Computed values

crystal  space group  case  theory  remark  result  observed
Li₂CdSn  F-43m  -  optB88-vdW  -  DOS near E_F (about ±0.2 eV) 0.114 states/eV per atom  -
Ir₂CuAl  Fm-3m  -  PBEsol+SOC  -  DOS near E_F (about ±0.2 eV) 0.984 states/eV per atom  -
GeSi₇C₂  R3m  (0001) plane strained biaxially by -2%  OFR2  -  DOS near E_F (about ±0.2 eV) 0.108 states/eV per atom; strain energy per atom 9.398 meV/atom; half-trace of the in-plane stress tensor (compression negative) -4.028 GPa  -
Ni₂CuAl  I4/mmm  -  DFT (LDA)  -  DOS near E_F (about ±0.2 eV) 0.314 states/eV per atom; average Fermi velocity 6.964 10⁵ m/s  -
Cd₂STe  Cm  -  DFT-PBEsol  -  DOS near E_F (about ±0.2 eV) 0.187 states/eV per atom; average Fermi velocity 5.242 10⁵ m/s  -
HfPtZn  Cmcm  -  DFT (LDA)  -  DOS near E_F (about ±0.2 eV) 0.434 states/eV per atom  -
Nb₄B₂SnAs  P-6m2  -  TM  -  DOS near E_F (about ±0.2 eV) 0.397 states/eV per atom  -
SrCaAlGa  F-43m  -  AM05  -  DOS near E_F (about ±0.2 eV) 0.548 states/eV per atom; average Fermi velocity 5.307 10⁵ m/s  -
Si₄GeSn₃  R3m  -  DFT (r2SCAN)  -  DOS near E_F (about ±0.2 eV) 0.164 states/eV per atom  -
Ba₂ZrNbO₆  Fm-3m  under 6 GPa pressure  optB88-vdW  -  DOS near E_F (about ±0.2 eV) 0.213 states/eV per atom  -
FeB-type TiSi  Pnma  (001) plane strained biaxially by -0.5%  DFT (LDA)  -  DOS near E_F (about ±0.2 eV) 0.317 states/eV per atom  -
FePt  Amm2  -  OFR2  -  DOS near E_F (about ±0.2 eV) 0.694 states/eV per atom; spin polarization ratio near the Fermi energy -54.33 %; maximum local spin moment 3.003 μB  FePt (chemically ordered): ordered moment = 2.8 μB (for Fe, neutron diffraction)
WPtAl  P4/nmm  -  WC  -  DOS near E_F (about ±0.2 eV) 0.424 states/eV per atom  -
Nb₆InSn  Pm-3  under uniaxial strain of +2% in the [001] direction, other dimensions fixed  OFR2  -  DOS near E_F (about ±0.2 eV) 1.482 states/eV per atom  -
CsRbAuF₆  Cm  (010) plane strained biaxially by +3%  mTASK  doubtful: the average over energy may be far from the value at the Fermi level itself, and can even change the other way  DOS near E_F (about ±0.2 eV) 0.614 states/eV per atom  -
MgZr3N  Pmmm  -3.6% uniaxial strain along [100], other dimensions held  MN15-L  -  DOS near E_F (about ±0.2 eV) 0.610 states/eV per atom  -
Zr₄C₃N  Pm-3m  -  DFT-PBEsol  -  DOS near E_F (about ±0.2 eV) 0.206 states/eV per atom  -
Nb3MoRu2  P4/mmm  -  DFT (r2SCAN)  doubtful  DOS near E_F (about ±0.2 eV) 0.703 states/eV per atom  -
Ga₂AlAsSb₂  P3m1  ε_[0001] = +0.75%, uniaxial  DFT (r2SCAN)  -  DOS near E_F (about ±0.2 eV) 0.019 states/eV per atom; strain energy per atom 0.523 meV/atom; uniaxial stress (tension positive) 0.828 GPa  -
TiCuB  P-3m1  lattice parameters set to TiAuB values  mBEEF  -  DOS near E_F (about ±0.2 eV) 0.568 states/eV per atom  -
ZnScSe₂  R-3m  lattice parameters set to MgScSe₂ values  DFT-PBEsol  -  DOS near E_F (about ±0.2 eV) 0.589 states/eV per atom; average Fermi velocity 3.051 10⁵ m/s; ħω_p (directional average) 2.901 eV; ab-plane unscreened plasma frequency 2.566 eV; c-axis unscreened plasma energy 3.475 eV; product of resistivity and electron mean free path, averaged over directions 20.92 10⁻¹⁶ Ω m²  -
BaSrCa₂Pt  P4/mmm  -  PBEsol+SOC  -  DOS near E_F (about ±0.2 eV) 0.762 states/eV per atom  -
Sc₃As₂S  P-3m1  -  DFT (LDA)  -  DOS near E_F (about ±0.2 eV) 0.320 states/eV per atom  -
ScLaAl₂Si₂  P-3m1  -  LAK  -  DOS near E_F (about ±0.2 eV) 0.304 states/eV per atom  -
Sc3Se2S  Immm  -1% uniaxial strain along [001]  DFT (r2SCAN)  -  DOS near E_F (about ±0.2 eV) 0.507 states/eV per atom; strain energy per atom 0.657 meV/atom; uniaxial stress (tension positive) -1.026 GPa  -
Si₄C₃Ge  Pmm2  +2% equibiaxial strain in (001), other strain components zero  hybrid DFT (HSE06)  -  DOS near E_F (about ±0.2 eV) 0.077 states/eV per atom; half-trace of the in-plane stress tensor (compression negative) 7.525 GPa  -
InGaAsSb  R3m  -  DFT-PBEsol  -  DOS near E_F (about ±0.2 eV) 0.111 states/eV per atom  -
VCuNi  P-6m2  lattice parameters set to VPtNi values  hybrid DFT (HSE06)  -  DOS near E_F (about ±0.2 eV) 0.599 states/eV per atom; spin polarization ratio near the Fermi energy 29.35 %  -
beta-Sn  -  -  r²SCAN+rVV10  -  DOS near E_F (about ±0.2 eV) 0.435 states/eV per atom; average Fermi velocity 13.39 10⁵ m/s; ħω_p (directional average) 9.100 eV; ab-plane unscreened plasma frequency 9.324 eV; c-axis unscreened plasma energy 8.635 eV; product of resistivity and electron mean free path, averaged over directions 8.725 10⁻¹⁶ Ω m²  -
BaPt₂Zn₂  I4/mmm  under 1 GPa pressure  DFT (r2SCAN)  -  DOS near E_F (about ±0.2 eV) 0.339 states/eV per atom  -
TiSe₂  P6₃mc  (0001) plane strained biaxially by +1.6%  OFR2  -  DOS near E_F (about ±0.2 eV) 0.285 states/eV per atom  -
Ag₇Pt  Fm-3m  lattice parameters set to Rh₇Pt values  HSEsol  -  DOS near E_F (about ±0.2 eV) 0.169 states/eV per atom  -